{"compound": "hexagonal Y₃In", "space_group": "P6₃/mmc", "method": "r²SCAN", "field gradient Vzz (Y) [×10²¹ V/m²]": 0.90, "field gradient's asymmetry (Y)": 0.62, "field gradient Vzz (In) [×10²¹ V/m²]": 0.87, "field gradient's asymmetry (In)": 0.00, "quadrupole coupling size (In) [MHz]": 16.3, "highest NQR line (In) [MHz]": 2.71}
{"compound": "cubic nickel orthotitanate", "space_group": "Fd-3m", "method": "r2SCAN+U", "field gradient Vzz (Ni) [×10²¹ V/m²]": -0.31, "field gradient's asymmetry (Ni)": 0.00, "quadrupole coupling size (Ni) [MHz]": 1.21, "highest NQR line (Ni) [MHz]": 0.603, "field gradient Vzz (Ti) [×10²¹ V/m²]": 0.00, "field gradient Vzz (O) [×10²¹ V/m²]": 1.89}
{"compound": "PrMnGe", "space_group": "P4/nmm", "method": "r²SCAN", "field gradient Vzz (Mn) [×10²¹ V/m²]": 0.10, "field gradient's asymmetry (Mn)": 0.00, "quadrupole coupling size (Mn) [MHz]": 0.759, "highest NQR line (Mn) [MHz]": 0.228, "field gradient Vzz (Ge) [×10²¹ V/m²]": 1.95, "field gradient's asymmetry (Ge)": 0.00}
{"compound": "tetragonal Sc₄RuCu₃", "space_group": "P4/mmm", "method": "r²SCAN", "field gradient Vzz (Ru) [×10²¹ V/m²]": 5.19, "field gradient's asymmetry (Ru)": 0.00, "quadrupole coupling size (Ru) [MHz]": 57.7, "highest NQR line (Ru) [MHz]": 17.3}